mTASK run on F4 Sn1 (C2/c), at 3 GPa (remark: doubtful) finished: m_h* (harmonic average over directions) = 3.576 m_e
PBEsol run on Pb1 S1 Se1 Zn1 (Cm) finished: m_h* (harmonic average over directions) = 0.335 m_e
HLE16 run on C6Cl4O2 (P21/c), at 3 GPa (remark: doubtful) finished: m_h* (harmonic average over directions) = 2.686 m_e
r2SCAN+D4 run on C4H6N4O3S2 (P-1), -1.5% biaxial strain in the (100) plane (remark: doubtful) finished: m_h* (harmonic average over directions) = 6.037 m_e
r2SCAN+D3(BJ) run on C2P2O6S2 (C2/c), at 6 GPa finished: m_h* (harmonic average over directions) = 0.944 m_e
r2SCAN run on Al3 B1 In1 P5 (R3m) finished: m_h* (harmonic average over directions) = 0.364 m_e, median energy of optical transitions = 5.081 eV
HISS run on La2Zr2O7 pyrochlore, -1% biaxial strain in the (001) plane (remark: doubtful) finished: m_h* (harmonic average over directions) = 0.820 m_e
r2SCAN run on ordered Ga0.375Al0.625P0.125As0.875 (R3m) finished: m_h* (harmonic average over directions) = 0.251 m_e
r2SCAN run on In1 Lu1 Se2 (R3m) finished: m_h* (harmonic average over directions) = 0.239 m_e
r2SCAN run on RbCN (R3m), on the lattice of KCN finished: m_h* (harmonic average over directions) = 2.142 m_e
r2SCAN+rVV10 run on C4 Cl4 S3 (P-1) (remark: doubtful) finished: m_h* (harmonic average over directions) = 3.729 m_e
rVV10 run on C2H6S2 (P2_12_12_1), +4.5% shear strain between [100] and [010] finished: m_h* (harmonic average over directions) = 4.155 m_e, elastic strain energy = 0.415 meV per atom, τ = 0.262 GPa
rev-vdW-DF2 run on O7 P4 Se1 (P-1) (remark: doubtful) finished: m_h* (harmonic average over directions) = 2.166 m_e
WC run on Ag1 Sc1 Sr1 Te3 (C2/m) (remark: doubtful: the gap is so narrow that the bands may be inverted) finished: m_h* (harmonic average over directions) = 0.252 m_e
PBEsol run on γ-TeO2 (P212121), -2% uniaxial strain along [001] finished: m_h* (harmonic average over directions) = 2.436 m_e, median energy of optical transitions = 5.853 eV, elastic strain energy = 0.935 meV per atom, stress along the uniaxial loading direction (positive for tension) = -0.808 GPa
mBJ run on C2 Si1 Ti1 (P6_3mc), -1.5% uniaxial strain along [11-20] (remark: doubtful) finished: m_h* (harmonic average over directions) = 1.534 m_e
SCAN run on Cu1 In1 Ir1 Ta1 (F-43m) finished: m_h* (harmonic average over directions) = 0.710 m_e
r2SCAN run on Br4 C1 (I-42m) (remark: doubtful) finished: m_h* (harmonic average over directions) = 2.532 m_e
LDA run on half-Heusler TiNiGe (F-43m), +2.4% uniaxial strain along [111] finished: m_h* (harmonic average over directions) = 0.869 m_e, elastic strain energy = 5.987 meV per atom, stress along the uniaxial loading direction (positive for tension) = 6.041 GPa
r2SCAN+rVV10 run on C7H5NO5 (P-1), -1.6% biaxial strain in the (100) plane (remark: doubtful) finished: m_h* (harmonic average over directions) = 3.662 m_e
rVV10 run on C4H5N3O5 (P-1) (remark: doubtful) finished: m_h* (harmonic average over directions) = 3.528 m_e
LDA run on Ga1 O2 S1 Sb1 (P4mm) finished: m_h* (harmonic average over directions) = 0.523 m_e, G_H = 41.31 GPa, VRH Young's modulus = 110.4 GPa, elastic stiffness constant C11 = 197.4 GPa, elastic stiffness constant C12 = 133.5 GPa
LDA run on Cd3 Hg1 S7 Zn3 (R3m) finished: m_h* (harmonic average over directions) = 0.366 m_e
rSCAN run on AcCuTeO6 (P312) (remark: doubtful) finished: m_h* (harmonic average over directions) = 5.075 m_e